Calculated properties

Crystal; Symmetry; System; Theory; Remark; Result
diamond (carbon); -; biaxial ε∥ = +0.5%, (111) plane; PET-OMat-S (machine-learned potential); -; "energy relative to the unstrained structure 1.040 meV/atom; direction-averaged in-plane stress σip (positive for tension) 5.828 GPa"
TiMoS2Se2; #156; under uniaxial strain of -1% in the [1-100] direction; GFN1-xTB (tight binding); doubtful: it relaxed to a cell whose proportions differ from the given one's by over 8%; "energy relative to the unstrained structure 0.593 meV/atom; applied uniaxial stress (σ > 0 for tension) -1.082 GPa"